First-principles data

Compound, Symmetry, Case, Theory, Remark, Result, expt.
GeBiSbS4, "R3m, rhombohedral", "neutral Ge-on-Bi antisite, 28-atom supercell", rVV10, -, mean outward displacement of first-shell atoms from the defect site -0.038 angstrom; maximum host-atom displacement 0.311 angstrom, -
InAl2Sb3, "P1, triclinic", "neutral Al-on-In antisite (site 2 of 2), supercell size: 24 atoms, reference: pure elements", SCAN, doubtful: it includes the strain energy of another functional's geometry, energy of formation -0.04 eV, -
ordered Sn0.25Ge0.75(11-20), "R3m, rhombohedral", H-capped slab of thickness 8.5 Å, r²SCAN, -, ionization potential (IP) 4.65 eV, -
SrCaZnN2, "Cmcm, orthorhombic", -, MACE-MPA-0 (machine-learned potential), -, vt (polycrystal) 2.940 km s⁻¹; Debye temperature (elastic) 373.1 K, -
ScHgGaO4(11-20), "R3m, rhombohedral", 8.3 Å thick, PBEsol, -, ionization potential (IP) 6.14 eV, -
BZO (BaZrO3), "I4/mcm, tetragonal", "(100) surface plane, 6.0 Å thick", PBE, -, EA 1.25 eV, -
Al3AsSb2, "Imm2, orthorhombic", -, r²SCAN, -, E_form -0.36 eV atom⁻¹, -
rock-salt hafnium monocarbide(001), -, 4.6 Å thick, WC, doubtful: it includes the strain energy of another functional's geometry, surface energy γ 2.16 J/m², "HfC (phase not stated): mean surface energy 2.13 J/m² (1723 K, multiphase equilibrium)"